Compound & Symmetry & Case & Functional & Remark & Result \\
\hline
Ba3Nb4O12 & Im-3m & - & r2SCAN meta-GGA & - & G-modulus 114 GPa; Young's modulus 286 GPa \\
CoSbSe & P2/m & - & r2SCAN meta-GGA & - & cell volume per atom 19 Å3/atom \\
La4Sc4CO10 & C2/m & - & r2SCAN meta-GGA & - & cell volume per atom 14 Å3/atom \\
AgMg2GaTe4(110) surface & I-42m & - & r2SCAN+rVV10 & - & depth of the conduction band minimum below the vacuum level in semilocal DFT 3.79 eV; depth of the valence band maximum below the vacuum level in semilocal DFT 5.66 eV \\
CaLaGe3 & Cmcm & - & r2SCAN meta-GGA & - & G-modulus 27 GPa; Young's modulus 70 GPa \\
Cs4OsO4 & C2/m & metal: Cs & r2SCAN meta-GGA & - & cathodic limit vs. Cs 0.17 V; first-step Cs uptake capacity 273 mAh/g; upper limit of the electrochemical stability window vs. Cs 0.71 V; Q_ox (first step, Cs extraction) 34 mAh/g \\
CsBi2CuS4 & Cmc2_1 & - & r2SCAN meta-GGA & - & calculated density 5.71 g/cm³; energy above the convex hull of competing phases 10 meV per atom; E_coh 3.26 eV atom⁻¹ \\
Cu2Si & P-62m & - & r2SCAN meta-GGA & - & calculated density 7.13 g/cm³; energy above the convex hull of competing phases 96 meV per atom; E_coh 4.12 eV atom⁻¹; total density of states (TDOS) at E_F 0.22 per eV per atom \\
HfV2O6 & Pbcn & - & r2SCANh & - & calculated energy band gap 1.5 eV \\
SrAg8Al4 & I4/mmm & - & r2SCAN meta-GGA & - & cell volume per atom 18 Å3/atom \\
Mg3SeS2(101) surface & Cc & - & r2SCAN+rVV10 & - & specific surface energy 0.7 J m-2 \\
cubic Laves phase lanthanum dialuminide(111) surface & Fd-3m & - & r2SCAN meta-GGA & - & specific surface energy 1.1 J m-2 \\
SrZrO3 & Pnma & - & r2SCAN+rVV10 & - & mean surface energy of the equilibrium morphology 1.499 J m-2; surface area fraction of the dominant form on the equilibrium crystal shape 39 %; flatness of the Wulff construction 1; elongation of the equilibrium morphology 1.01; equilibrium crystal shape (ECS) sphericity Ψ 0.94; E_f of a 5 nm nanoparticle -3.490 eV atom⁻¹ \\
BaHfN2 & P4/nmm & - & HSE06 hybrid DFT & - & magnetization M 0.0 μB/atom \\
ZrVO4 & P2/c & (010) surface & band alignment (HSE06, as a correction to r2SCAN+rVV10) & about 0.5 eV more on a face of like energy & lower of the HSE06 electron and hole injection barriers from CdTe -0.90 eV; electron injection barrier from CdTe at the most stable face (HSE06) -0.90 eV \\
NdZnPO & R-3m & - & r2SCAN+rVV10 & - & E_form -2.0 eV atom⁻¹ \\
Na6LiBa2(010) surface & C2/m & - & r2SCAN+rVV10 & - & specific surface energy 0.3 J m-2 \\
Cs4Ca3H10 & I4/mmm & - & HSE06 hybrid DFT & - & calculated energy band gap 4.1 eV \\
Cs2MgTe2 & Ibam & - & r2SCAN+rVV10 & - & calculated density 4.10 g/cm³; energy above the convex hull of competing phases -32 meV per atom; E_coh 2.97 eV atom⁻¹ \\
BiNiO(AsO4) & P-1 & (10-1) surface & r2SCAN+U & - & specific surface energy 0.7 J m-2 \\
Pb3Sb2Te2S4 & R-3m & - & r2SCAN+rVV10 & - & calculated density 6.75 g/cm³; energy above the convex hull of competing phases 9 meV per atom; E_coh 3.38 eV atom⁻¹ \\
Nb2Mn3Al & P6_3/mmc & - & r2SCAN meta-GGA & - & maximum local moment m_max 2.83 μB; magnetic polarization J 0.00 T; magnitude of the spin polarization at the Fermi level 0.00 %; energy of the lowest non-ferromagnetic order relative to the ferromagnetic state -185 meV per magnetic atom \\
Hf2GeN(10-12) surface & P6_3/mmc & - & DFT (PBEsol) & - & specific surface energy 1.9 J m-2 \\
Co9S8 & Fm-3m & - & r2SCAN meta-GGA & the magnetic order is undecided & magnetization M 0.0 μB/atom \\
Sm3OSF5 & Pm & - & r2SCAN meta-GGA & - & G-modulus 55 GPa; Young's modulus 140 GPa \\
La28IrPd11 & Cm & Ir as a dilute alloying solute & r2SCAN meta-GGA & - & dopant solution energy -2.21 eV; dopant ΔH_sol at saturation -0.09 eV; dopant relaxation volume -3.3 Å³; E_b (solute–vacancy) -0.21 eV \\
La3Ru2B2N3 & I4/mmm & - & r2SCAN meta-GGA & - & E_form -1.1 eV atom⁻¹ \\
LaCuSn2 & P4/nmm & - & HSE06 hybrid DFT & - & calculated energy band gap 0.0 eV \\
beta-gadolinium molybdate & P-42_1m & - & r2SCAN meta-GGA & - & E_form -2.7 eV atom⁻¹ \\
BaSrZrSnO6 & F-43m & - & HSE06 hybrid DFT & - & calculated lowest direct bandgap 6.01 eV \\
Hf2V2C3 & R-3m & - & r2SCAN meta-GGA & - & E_form -0.7 eV atom⁻¹ \\
BaIrO2(010) surface & Cmcm & - & r2SCAN meta-GGA & - & specific surface energy 0.7 J m-2 \\